DFT results

an independent-particle absorption spectrum (r2SCAN+rVV10, shifted to HSE06's gap) run on calcium tin telluride (CaSn4Te5) [R-3m, No. 166] finished: calculated energy of the absorption threshold above the fundamental gap = 0.20 eV, refractive-index anisotropy at 589 nm = 1.254, refractive index at a wavelength of 589 nm = 6.12
an independent-particle absorption spectrum (r2SCAN, shifted to HSE06's gap) run on SrGe(BO3)2 [R-3, No. 148] finished: calculated energy of the absorption threshold above the fundamental gap = 0.36 eV, refractive-index anisotropy at 589 nm = 0.066, refractive index at a wavelength of 589 nm = 1.72
an independent-particle absorption spectrum (r2SCAN+rVV10, shifted to HSE06's gap) run on Al2GeSe [I-42d, No. 122], gap: HSE06, wavelength: 589, thickness: 500 finished: calculated energy of the absorption threshold above the fundamental gap = 0.65 eV, refractive index at a wavelength of 589 nm = 3.44, refractive-index anisotropy at 589 nm = 0.100
an independent-particle absorption spectrum (r2SCAN, shifted to HSE06's gap) run on β-Ga2O3 [C2/m] finished: calculated energy of the absorption threshold above the fundamental gap = 0.08 eV, refractive-index anisotropy at 589 nm = 0.022, refractive index at a wavelength of 589 nm = 1.89 [experimental value: refractive index 1.9 (β, approximate, near infrared)]
r2SCAN+rVV10 run on BiGeTe3 [P-31m, No. 162], gap: own, wavelength: 589, thickness: 500 finished: calculated energy of the absorption threshold above the fundamental gap = 0.46 eV, calculated Kane energy at the minimum direct band gap = 1.15 eV, refractive index at a wavelength of 589 nm = 5.27, refractive-index anisotropy at 589 nm = 0.509
an independent-particle absorption spectrum (r2SCAN+U, shifted to HSE06's gap) run on cubic zirconium pyrovanadate [Pa-3, No. 205], gap: HSE06, wavelength: 248, thickness: 500 finished: calculated energy of the absorption threshold above the fundamental gap = 0.11 eV, refractive index at a wavelength of 248 nm = 2.46, refractive-index anisotropy at 248 nm = 0.000
an independent-particle absorption spectrum (r2SCAN, shifted to HSE06's gap) run on chalcopyrite InGaP2 [I-42d, No. 122], gap: HSE06, wavelength: 589, thickness: 500 finished: calculated energy of the absorption threshold above the fundamental gap = 0.06 eV, refractive index at a wavelength of 589 nm = 3.32, refractive-index anisotropy at 589 nm = 0.020
an independent-particle absorption spectrum (r2SCAN, shifted to HSE06's gap) run on CdGa9Sb9Se [R3m] finished: calculated energy of the absorption threshold above the fundamental gap = 0.32 eV, refractive-index anisotropy at 589 nm = 0.079, refractive index at a wavelength of 589 nm = 4.54
an independent-particle absorption spectrum (r2SCAN+rVV10, shifted to HSE06's gap) run on gamma-In2Se3 [P61] finished: calculated energy of the absorption threshold above the fundamental gap = 0.15 eV, refractive-index anisotropy at 589 nm = 0.191, refractive index at a wavelength of 589 nm = 2.98
an independent-particle absorption spectrum (r2SCAN+rVV10, shifted to HSE06's gap) run on Cu3TaTe2Se2 [Cmm2, No. 35] finished: calculated energy of the absorption threshold above the fundamental gap = 0.70 eV, refractive-index anisotropy at 589 nm = 0.186, refractive index at a wavelength of 589 nm = 3.26
an independent-particle absorption spectrum (r2SCAN, shifted to HSE06's gap) run on bismuth molybdenum oxide (Bi14MoO24) [P1, No. 1], gap: HSE06, wavelength: 589, thickness: 500 finished: calculated energy of the absorption threshold above the fundamental gap = 0.16 eV, refractive index at a wavelength of 589 nm = 2.34, refractive-index anisotropy at 589 nm = 0.013
an independent-particle absorption spectrum (r2SCAN, shifted to HSE06's gap) run on BaAl2Sb2O7 [R32], gap: HSE06, wavelength: 589, thickness: 500 finished: calculated energy of the absorption threshold above the fundamental gap = 0.29 eV, refractive index at a wavelength of 589 nm = 1.85, refractive-index anisotropy at 589 nm = 0.101